Ir(111) surface with a 1/4 ML (2×2) oxygen overlayer in fcc hollow sites, surface Ir atom (bonded to 9 Ir, and to F of the adsorbate; 1.2 Å below the adsorbate-free surface's top heavy atom) beside reacted CF2 (split into CF (on Ir and O) and F (on Ir)), adsorption density 0.98 nm⁻²
functional: PBEsol ΔSCF on r2SCAN+rVV10 geometries
remark: its lab check passed, but had no case like this; other products may be lower
Ir 4f7/2 core-level binding energy relative to EF (calibrated against one experimental peak): 60.81 eV
ΔBE(Ir 4f7/2) vs. the substrate peak: 0.01 eV